Simulation summary

- elpasolite K2NaCrF6, (110)-oriented surface, film 5.8 angstroms in thickness: DFT (PBEsol) electron affinity 2.20 eV
- SrS3 (space group Aea2), (100) surface, 16.9 Å film: MS-B86bl (remark: doubtful: this method may have relaxed the cell to another structure than the given one) electron affinity 3.13 eV
- AgInS2 (space group #31), (100)-oriented surface, film 4.1 angstroms in thickness: PBEsol+D3(BJ) electron affinity 3.83 eV
- ordered In0.75Ga0.25Te (space group #166), (11-20)-oriented surface, film 4.3 angstroms in thickness: HSE06 hybrid DFT electron affinity 4.51 eV
- ordered LiBr0.5I0.5 (space group #8), (010)-oriented surface, film 6.5 angstroms in thickness: HSE06 hybrid DFT electron affinity 1.69 eV
- Cs2Rb2OAt2 (space group #139), (100)-oriented surface, film 11.3 angstroms in thickness: DFT-LDA electron affinity 2.35 eV
- Ga4BAs3Sb2 (space group #160), (11-20)-oriented surface, film 4.0 angstroms in thickness: r2SCAN meta-GGA electron affinity 3.76 eV
- Mg2SeTe (space group P3m1), (11-20) surface, 13.2 Å film: HISS electron affinity 3.10 eV